First-principles data

| Crystal | Symmetry | Case | Method | Remark | Result |
|---|---|---|---|---|---|
| m-hafnia | - | Pd substituting for Hf, μ_i = μ_i(pure element) for every species | HSE | a hybrid suits this metal reservoir poorly; not checked against measurements | formation energy with Fermi level at valence band top (charge -4) 25.59 eV |
| β-Si3N4(0001) with 6.0 × 10^14 cm⁻² NH2 and 6.0 × 10^14 cm⁻² NH | - | etch step (*N)2(*NH)SiF + CH2F2(g) → (*N)2SiF2 + *NH(CH2F) (CH2F2 breaking the Si-N back bond (to *NH)), A = 1.50 nm² per surface cell | ωB97M-V//r2SCAN+rVV10 | not checked against measurements | adsorption energy before reaction (negative if bound) -0.29 eV |
| an O vacancy near the interface of amorphous ZrO2 on amorphous Al2O3 | - | 3.0 Å into the amorphous Al2O3 from interface 1, at a site bonded to 3 Al | HSE | one site in one model; not converged with the cell's size; a lower structure may be missing; this method missed its lab check | effective correlation energy U (charge +1) -0.91 eV |
| clean Ru(0001) | - | full inhibitor layer of bis(dimethylamino)dimethylsilane (bound by SiMe2(NMe2)2 → SiC6H17N2* + ½ H2), 1.9 molecules per nm² in a 1.57 nm² surface cell | r2SCAN+rVV10 | this method missed its lab check on layers' densities and losses | mean reaction energy per molecule -1.46 eV; reaction energy of putting back the most weakly held molecule -0.79 eV |
| CuCl2 surface with (001) orientation | - | reaction Cu* + 2 Cl* + 2 H2(g) → Cu vacancy + CuH2(g) + 2 HCl(g) at a top Cu atom (originally bonded to 4 Cl), A = 1.67 nm² per surface cell | r2SCAN+rVV10 | this method missed its lab check on which materials etch; a lower magnetic state may exist | overall reaction energy per atom removed 6.10 eV |
| gas-phase dissociative electron attachment e⁻ + SiMe3(NHSiMe3) → SiMe3 + NHSiMe3⁻ | - | - | CCSD(T)//ωB97X-D3(BJ) | not checked against measurements | thermochemical threshold energy at 0 K 3.12 eV |
| gas-phase dissociative ionization e⁻ + guan → (CH3)2NC(N)NCH(CH3)2⁺ (rearranged) + iPr + 2 e⁻ | - | parent molecule: the neutral radical of the N,N'-diisopropyl-2-dimethylamidoguanidinato ligand | ωB97M-V//ωB97X-D3(BJ) | not checked against measurements | thermochemical threshold energy at 0 K 8.04 eV |
| amorphous Al2O3 with 7.2 F per nm² | - | surface Al atom (bonded to F and 2 O, and to F of the adsorbate; 1.0 Å below the adsorbate-free surface's top heavy atom) beside intact adsorbed SiF4, coverage 0.90 per nm² | r2SCAN on r2SCAN+rVV10 geometries | one small patch, and a learned potential made the glass; the surface is metastable, as it has a lower form; at best metastable, as a reacted form is lower; a bond of the surface opens | Bader charge of Al (ground state) 2.50 e; Bader charge of Al (with the core hole, counting its charge) 3.02 e |
| gas-phase reaction CH3NHCH2CH2N(CH3)CH3 → CH3N(CH3)CHCH2 + CH3NH2 | - | - | ωB97M(2)//PBE0-D3(BJ) | not checked against measurements | reaction enthalpy at 298 K 44.3 kJ/mol |
| aqueous cleavage of the Si-N bond of Si(OH)3-NH2 (a cluster model of silicon nitride) by water (helped by acetic acid) | - | 3 additional explicit H₂O, etchant at 1 mol L⁻¹, associative reaction path | ωB97M-V/C-PCM//B3LYP-D4 | this method missed its lab check; the change with temperature is unreliable; ωB97M-V's Si-N barriers are far below those from measured etch rates | log10 of the Eyring rate per bond in s⁻¹ (80 °C, 1 mol/L of etchant) 7.6 |
| the gas-phase reaction Al(EtCp)Cl2 → AlHCl2 + cyclo[C(CHCH3)CHCHCHCH] | - | - | PBE0-D3(BJ) | the same calculation in ωB97M-V missed its lab check on main-group barriers; the saddle lies below the separated products; a bond opens before this saddle, over an unknown barrier | activation enthalpy at 298 K (one step) 187.0 kJ/mol; activation entropy at 298 K and 1 bar (one step) -3 J/(mol K) |
| the gas-phase dissociative electron attachment e⁻ + Sb(vinyl)3 → Sb(vinyl)2 + C2H3⁻ | - | - | ωB97M-V//ωB97X-D3(BJ) | not checked against measurements | thermochemical threshold energy at 0 K 2.00 eV |
| wurtzite aluminum nitride | P6_3mc | N-on-Al antisite defect, charge +3, spin 1/2, about Cs symmetry, nucleus: Al with 4 N at 1.86 to 1.89 Å, 1.88 Å from the atom with the most spin, mean of 2 alike | HSE | the isotropic part lacks core polarization | principal ²⁷Al hyperfine value (smallest in size) -27.1 MHz; principal ²⁷Al hyperfine value (middle in size) -30.7 MHz; principal ²⁷Al hyperfine value (largest in size) -31.5 MHz |
| amorphous In-Ga-Zn oxide (In:Ga:Zn = 5:1:6) | - | O atom (bonded to 2 In and 2 Zn at 2.02 to 2.36 Å), defect-free, quenched sample 4 | r2SCAN with semicore states | such values missed their lab check; a learned potential made the glass; the sign means little, as η is near 1 | quadrupole coupling C_Q of ¹⁷O 2.48 MHz |
| SrIrO3/t-KNbO3 (P4mm)/SrIrO3 (001) junction with SrO-terminated electrodes at zero bias (short circuit) | - | abrupt interfaces, cubic-phase perovskite SrIrO3 strained to match a single-domain, NbO2-terminated film of 17 cation planes | TASK on r2SCAN+rVV10 geometries | the same calculation in HSE06 missed its lab check; sensitive to the k-mesh; carriers spilled into the film in r2SCAN+rVV10, so barriers and fields reflect a pinned band edge, not the interface | electron barrier (interface that the polarization points away from) 0.19 eV; electron barrier (interface that the polarization points toward) -0.55 eV; hole barrier (interface that the polarization points away from) 2.24 eV; hole barrier (interface that the polarization points toward) 2.99 eV |
| tetragonal Cu2CaSi2 | I4/mmm | orientation-averaged, single crystal, diffuse surface scattering (p = 0) | r2SCAN + a Boltzmann size-effect model | not checked against measurements; its bulk resistivity comes from a calculation that missed its lab check | square-wire resistivity at 295 K (5 nm wide) 33.0 μΩ cm; square-wire resistivity at 295 K (10 nm wide) 20.8 μΩ cm; square-wire resistivity at 295 K (20 nm wide) 14.5 μΩ cm; square-wire resistivity at 295 K (50 nm wide) 10.8 μΩ cm |
| disordered RuO2/Ru(0001) with 3.8 OH nm⁻², a stand-in for ruthenium's native oxide | - | HfCl4 adsorbed on a full inhibitor layer of aniline (bound by aniline + OH* → C6H6N* + H2O; 3.8 per nm²), A = 1.57 nm², P = 10 Pa | transition-state theory on optB88-vdW//r2SCAN+rVV10 | not checked against measurements; its electronic state is in doubt; one patch of a glass that a learned potential made; with estimated vibrations | log10 of the equilibrium fractional coverage by the intact molecule, ignoring reactions (250 °C) -9.9 |
| the 180° domain wall on (11-20) in wurtzite Al0.917Sc0.042B0.042N | - | the armchair inversion boundary, one random arrangement of 240 sites | PBEsol on r2SCAN+rVV10 geometries | not checked against measurements | wall energy 276 mJ/m²; mean barrier for the wall to move one step, held flat 252 mJ/m² |
| Au(111) with 7.7 F per nm² on its terrace | - | etch step *AuF + *F → AuF2(g) (the Au is an adatom, and takes F from the terrace), 1.16 nm² cell | r2SCAN+rVV10 | not checked against measurements; the initial surface has a lower form | reaction energy (to the adsorbed products, before desorption) -1.13 eV; reaction energy (to the adsorbed product in its lowest form found) -1.20 eV |
| bcc Mo Σ5 (310)[001] symmetrical tilt grain boundary containing Si | - | substitutional at Mo site, 3.19 solute atoms/nm² | LAK + Landauer transport | the same calculation in r2SCAN missed its lab check on pure metals' clean boundaries; the solute changed the boundary's structure | specific resistance added to the clean boundary's 0.358 fΩ m²; specific resistance 1.06 fΩ m²; mean electron reflection probability 55.7 %; Landauer conductance per area 0.5248 ×10¹⁵ S/m² |
| short-circuited Mo(110)/Hf0.5Zr0.5O2(001)/Mo(110) capacitor with a polar Pca2_1 film | - | 8 cation planes thick, ordered alloy, bcc Mo strained to fit the film, abrupt single-domain model, polarization counted from cubic fluorite, with Ti in place of all the outermost cations at its top interface, polarized toward the top interface | PBEsol on r2SCAN+rVV10 geometries | not checked against measurements | shift of the top interface's electron barrier from the stoichiometric interface's 0.53 eV |
| bare Ge(100), with buckled dimers (p(2×2)) | - | Hf atom (bonded to 4 Cl, and to Ge of the surface) of intact adsorbed HfCl4, coverage 0.78 per nm² | HSE06 ΔSCF on r2SCAN+rVV10 geometries | its lab check passed, but had no case like this; its calibration, in a metal, may not carry over; less sure, as electrons probably drifted into a level that the hole pulls down; less sure for a transition metal in a compound | core-level Hf 4f7/2 binding energy (from the vacuum level of the adsorbate-free surface, calibrated to one measured line) 21.40 eV |
| amorphous multicomponent oxide with In, Ga and Zn cations in a mole ratio of 3:1:2 | - | 12 non-hydroxyl O atoms (those within 4 Å of the defect) at interstitial H (charge +1; as a hydroxyl; nearest metals Zn at 2.3 Å, Zn at 2.3 Å, Zn at 2.5 Å, In at 2.6 Å and In at 2.7 Å) | r²SCAN | not checked against measurements; a learned potential made the glass; without the cell's charged background, about 0.2 eV higher per unit of positive charge | mean initial-state O 1s binding-energy shift (relative to the same atoms without the defect) 0.11 eV |
| hexagonal K2Cs | P6_3/mmc | r2SCAN-optimized geometry | GGA-PBEsol | - | product ρλ of resistivity and mean free path (constant mean free path, along a) 39.4 ×10⁻¹⁶ Ω m²; product ρλ of resistivity and mean free path (constant mean free path, along c) 34.4 ×10⁻¹⁶ Ω m²; product ρλ of resistivity and mean free path (constant mean free path, from the conductivity's mean over directions) 37.6 ×10⁻¹⁶ Ω m² |
| gaseous Ir(NO) | - | name: nitrosyliridium | binary-encounter-Bethe (BEB) theory on Hartree-Fock orbitals with an ωB97M-V threshold | not checked against measurements; its ionization threshold is unsure; Hartree-Fock's electronic state may differ from DFT's | electron-impact ionization rate coefficient (Maxwellian electrons, kT = 2 eV) 6.6e-16 m³/s; electron-impact ionization rate coefficient (Maxwellian electrons, kT = 3 eV) 4e-15 m³/s; electron-impact ionization rate coefficient (Maxwellian electrons, kT = 5 eV) 2e-14 m³/s; electron-impact ionization rate coefficient (Maxwellian electrons, kT = 10 eV) 8.2e-14 m³/s |
| non-crystalline SiO2 with 1 mol of OH per 6 mol of Si (simulation cell Si36O75H6) | - | one N2 molecule, one cell's bottleneck, 7 Si/7 O ring, center 2.06 Å from nearest undisplaced glass atom, min. contact N–H 2.26 Å | PBE0-D3(BJ) on r2SCAN+rVV10 geometries | not checked against measurements; the glass is a bond-switching model | barrier to permeation (highest point of the easiest path through the glass, relative to the free gas) 1.59 eV; barrier to diffusion (highest point of the easiest path through the glass, relative to the lowest site) 1.88 eV |
| amorphous InGaZnO4 | - | O atom (bonded to 1 In and 2 Ga; 3.35 Å from the defect) at interstitial H (charge -1; as a hydroxyl; nearest metals Zn at 2.3 Å, Ga at 2.3 Å, Ga at 2.5 Å, Ga at 2.6 Å and Zn at 2.9 Å) | LAK on r2SCAN geometries | such values missed their lab check; a learned potential made the glass; it may ionize in a larger cell; metals trap two of the electrons, and in HSE06 such forms are almost never as stable as charge +1 | quadrupole coupling C_Q of ¹⁷O 5.73 MHz |
| α-cristobalite SiO2(101) slab bearing 4.9 single silanols (≡Si-OH) per square nanometer of surface | - | band of the bend of CH bonded to two C (mixed with the C-C stretch of CH bonded to two C; the 3rd highest in wavenumber of 7 such; one mode per cell) at the reacting site after the step O-H* + SiPh(OMe)3 → O-SiPh(OMe)2* + MeOH, A_cell = 1.6 nm² | r2SCAN+rVV10 | the product may have lower forms | share of the named motion in the band 45 % |
| gas-phase EI fragmentation pathway SeOF2 + e⁻ → SeF2 + O⁺ + 2e⁻ | - | - | B2GP-PLYP-D3(BJ)//ωB97X-D3(BJ) | not checked against measurements | thermochemical threshold energy at 0 K 18.13 eV |
| gas-phase reaction AsI3 → AsI2 + I | - | - | ωB97M(2)//PBE0-D3(BJ) | - | bond dissociation enthalpy at 298 K 180.7 kJ/mol |
| MoO(NH2)Cl on β-Mo2N(001) with both Mo and N atoms in the terminating layer | - | - | rev-vdW-DF2 | - | N-H bond length within the adsorbate 1.02 Å; Mo-O bond length within the adsorbate 1.82 Å |
| antipolar o-HfO2 (Pbca) with 3.12% Sr cation substitution compensated by 1.56% vacancies on the O sublattice | - | +1% biaxial strain relative to the polar phase's (001) plane, lowest-energy orientation for this phase, one Hf31SrO63 SQS cell | r²SCAN | not checked against measurements | energy relative to the polar Pca21 film -20.6 meV per formula unit |